Compound & System & Method & Remark & Result \\
\hline
amorphous Ga₂O₃ (a-Ga₂O₃) & hydroxyl's O at interstitial H (charge +1) & r2SCAN with a full core hole & such values missed their lab check; a learned potential made the glass; some sites include a lasting rearrangement of the glass & ⟨ΔE_centroid⟩ (O K-edge XAS, same atom with defect minus without, mean over 31 sites) 0.86 eV; shift in the centre of gravity of the O K-edge absorption with respect to the same atom in the absence of the defect, minimum across 31 sites 0.26 eV; O K-edge absorption centroid shift relative to the same atom without the defect, maximum over 31 sites 1.26 eV; site-to-site variation in the centroid shift of the oxygen K-edge absorption spectrum (1σ, 31 sites) 0.27 eV; average defect-induced shift in the spectral centroid of the O K edge, same atom with and without the defect, for the 26 absorbing sites bonded to 2 Ga 0.91 eV; average defect-induced shift in the spectral centroid of the O K edge, same atom with and without the defect, for the 5 absorbing sites bonded to 3 Ga 0.63 eV \\
a-InZnO (In:Zn = 5:1) & O atom (of those within 4 Å) whose 1s level changes most at an O vacancy (charge 0) & LAK with a full core hole on r2SCAN geometries & such values missed their lab check; a learned potential made the glass; most sites may ionize in a larger cell; some sites aren't minima in HSE06; some sites include a lasting rearrangement of the glass & average shift in the center of gravity of the O K-edge absorption relative to the same atom without the defect (8 sites with 3 In and 1 Zn nearest neighbors) -0.02 eV; average defect-induced shift in the spectral centroid of the O K edge, same atom with and without the defect, for the 4 absorbing sites bonded to 4 In -0.31 eV \\